Calculated properties

compound; space group; case; method; result
Ru2CoNiPt4; R-3m; -; DFT-PBE; magnetization M 0.5 Bohr magnetons per atom
CaNb2O6; P42/mnm; under biaxial strain of -2.4% in the (001) plane; DFT (r2SCAN); CBM effective mass 1.26 m_e